Simulation summary

r2SCAN+rVV10 run on melt-quenched amorphous Te-Sb (11 at.% Sb, balance Te) (remark: a learned potential made the glass) finished: harmonic phonon specific heat at 500 K = 0.195 J g⁻¹ K⁻¹, harmonic phonon specific heat at 600 K = 0.195 J g⁻¹ K⁻¹